Calculated properties

crystal, case, method, remark, segregation energy from the same sort of site in bulk CuAl2 (negative if bound) (most stable site) [eV]
interstitial O at the (211) twin boundary in θ-CuAl2, 1.36 at/nm² of solute, DFT (PBEsol), not checked against measurements; may include another fault beside the boundary, -0.41